Crystal  Symmetry  System  Method  Remark  Result  experiment
rhombohedral Bi1 F3 H8 N2 Pb2 Te3  #160  -  optB86b-vdW  -  theoretical band gap 1.24 eV  -
tetragonal aluminum antimonate  #109  (3 1 0) slab  r2SCAN meta-GGA  may be polar  E_surf 1.68 J/m^2  -
cubic gadolinium oxide  -  -  Boltzmann equation in r²SCAN  -  mean relative phonon linewidth at 300 K (BTE, r2SCAN) 1.50 %  -
In2Ti9N8  R-3m  -  GGA-PBEsol  -  ρ_calc 6.17 g/cc; ΔE vs. competing phases 46 meV per atom; total density of states (TDOS) at EF 0.52 per eV per atom  -
calcite calcium carbonate  #167  -  r2SCAN meta-GGA  -  ρ_calc 2.71 g/cc; ΔE vs. competing phases -223 meV per atom; E_coh 6.08 eV atom⁻¹  density 2.71 g/cm³ (trigonal (marble)), cohesive energy 2849.3 kJ/mol, or 5.9062 eV per atom (298.15 K, enthalpy of atomisation at 298 K)
hexagonal Hf1 N4 Sc3  #194  -  r²SCAN, from the Fermi surface  -  ⟨ħω_p⟩ 2.63 eV  -
Au4Hg3Zn  P4/mmm  -  r2SCAN meta-GGA  -  theoretical band gap 0.00 eV  -
rhombohedral As1 Sn2 Te1  #166  -  r²SCAN+rVV10, from the Fermi surface  -  ⟨ħω_p⟩ 6.41 eV  -
orthorhombic copper germanate  -  -  r2SCAN meta-GGA  -  shear modulus 29 GPa; elastic modulus 72 GPa  -
As2S3  Pna21  -  r²SCAN+rVV10  -  net magnetization 0.00 μB/atom  -
triclinic Br2 F8 Li1 Mo2 Na1 O2  #2  (0 0 1) slab  r²SCAN+rVV10  -  ionisation energy 7.50 eV  -
CuAu2O4  I41/a  temperature: 300  HSE06 hybrid DFT  without scattering by spins  lattice thermal conductivity along the most conductive direction at 300 K from the Boltzmann transport equation with HSE06 109.18 W/(m·K); isotopically pure mean κL at 300 K (HSE06, BTE) 43.32 W/(m·K); κ_lat (a axis, 300 K, HSE06 BTE) 9.87 W/(m·K); κ_lat along the b axis at 300 K from the phonon Boltzmann equation in HSE06 9.87 W/(m·K); κL,c (300 K, BTE, HSE06) 109.18 W/(m·K)  -
orthorhombic As1 Ga2 Sb1  #31  -  G0W0 from r²SCAN (with r²SCAN's spin-orbit coupling added)  -  smallest direct bandgap in single-shot GW (G₀W₀) with spin–orbit effects 0.43 eV; theoretical energy difference between the lowest direct and fundamental quasiparticle gaps (G₀W₀ including spin–orbit coupling) 0.00 eV  -
tetragonal O4 Rh1 Ta1  #109  -  r2SCAN meta-GGA  -  ΔHf -2.18 eV atom⁻¹  -
orthorhombic strontium metatantalate  #38  -  r2SCAN meta-GGA  -  ΔHf -3.25 eV atom⁻¹  -
AlTa2O6  P42/mnm  -  r2SCAN meta-GGA  -  theoretical band gap 0.72 eV  -
CsInSb4  Fdd2  -  r2SCAN meta-GGA  -  volume per atom 37.0 Å³ per atom  -
monoclinic Ag1 As5 Ga2 Si2  #5  -  r2SCAN meta-GGA  -  volume per atom 22.4 Å³ per atom  -
MgB2O4  I41/acd  -  HSE06 hybrid DFT  -  theoretical band gap 5.99 eV  -
Ba3GaN3  P63/m  temperature: 300  Boltzmann equation in PET-MAD, on a structure that the potential relaxed and DFT didn't  -  MLIP-BTE fraction of phonon thermal conductivity arising from intermode tunneling at 300 K 8.65 %; four-phonon scattering rate normalized to the total rate for heat-carrying phonons at 300 K (BTE with MLP force constants) 8.0 %; phonon MFP at 50% of cumulative κL at 300 K from the Boltzmann transport equation with an MLIP 24.6 nm; phonon thermal conductivity along a at 300 K from the BTE with MLIP force constants 1.78 W/(m·K); κL along b at 300 K (BTE, MLIP) 1.78 W/(m·K); κL,c(300 K) from MLIP + phonon BTE 3.22 W/(m·K)  -
Hf2TiO6  Pbcn  temperature: 300  HSE06 hybrid DFT  -  lattice thermal conductivity along the most conductive direction at 300 K from the Boltzmann transport equation with HSE06 5.00 W/(m·K); isotopically pure mean κL at 300 K (HSE06, BTE) 4.29 W/(m·K); fractional four-phonon scattering rate Γ4/Γ_tot of heat-carrying phonons at 300 K from the HSE06 Boltzmann transport equation (BTE) 4.5 %; phonon mean free path at 50% cumulative lattice thermal conductivity at 300 K (BTE, HSE06) 29.0 nm; κ_lat (a axis, 300 K, HSE06 BTE) 4.80 W/(m·K); κ_lat along the b axis at 300 K from the phonon Boltzmann equation in HSE06 3.01 W/(m·K)  -
orthorhombic Cs2 Ni1 Sn2 Te9 Tl2  #69  -  r²SCAN+rVV10  -  ΔHf -0.44 eV atom⁻¹  -
Y5Bi2O6F9  Cm  -  r2SCAN meta-GGA  -  net magnetization 0.00 μB/atom  -
monoclinic Co4 Cu1 Ge5 Nb3 Ti2  #5  -  HSE06 hybrid DFT  -  theoretical Eg^dir 1.59 eV  -
hexagonal Ba1 Ca3 Na3  #187  -  r2SCAN meta-GGA  -  vF (rms) 3.76 10⁵ m/s; Drude plasma frequency for E ∥ a 2.74 eV; plasma energy along the b direction 2.74 eV; Drude plasma frequency for E ∥ c 2.12 eV  -
rhombohedral Cu1 Li1 Rh2 Sn2 Zr2  #160  -  r²SCAN+rVV10  -  shear modulus 49 GPa; elastic modulus 132 GPa  -
orthorhombic Ge13 Y5  #67  -  r2SCAN meta-GGA  -  theoretical band gap 0.00 eV  -
V2MoRe  Fm-3m  spin-orbit: if heavy  Ziman's formula (on r²SCAN's electron-phonon coupling, with PBEsol's spin-orbit correction)  -  (1/ρ)(dρ/dT) of the phonon-limited resistivity at 300 K in r2SCAN with any SOC correction 0.400 % per K  -
monoclinic La1 Sc3 Te6  #12  -  HSE06 hybrid DFT  -  volume per atom 33.6 Å³ per atom  -
orthorhombic calcium hafnium sulfide  #62  -  HSE06 hybrid DFT  -  theoretical band gap 2.32 eV  -
rhombohedral magnesium polonide  #166  temperature: 900, bands: hse06, carriers: electrons, doping: 19  strained cells' stresses (r²SCAN+rVV10)  -  longitudinal elastic stiffness given to AMSET 75 GPa  -
beta-silicon nitride  #176  (21-30) slab  r2SCAN meta-GGA  -  E_surf 2.44 J/m^2  Si3N4 (phase not stated): mean surface energy 1.8 J/m² (clean powder)